Calculated properties

Task: estimate the r²SCAN result for cubic SrTiO<sub>3</sub> (Pm-3m) doped with Ge on 6.25% of the Ti sites (1.0×10²¹ cm⁻³) (neutral dopants on a regular lattice, r2SCAN cell of the dopant-free crystal) (remark: not checked against measurements).
Answer: average linear lattice strain if the cell were allowed to relax -0.175 %, (Δa/a)/N<sub>dopant</sub> -1.66 Å3 and calculated bandgap variation arising from impurity-induced lattice strain alone 0.012 eV